DFT results

According to DFT-PBEsol, the neutral Va_Pd defect in cubic InAuPdY (F-43m, No. 216) (32-atom simulation cell) has a DOS near EF (about ±0.4 eV) of 0.503 states/eV per atom.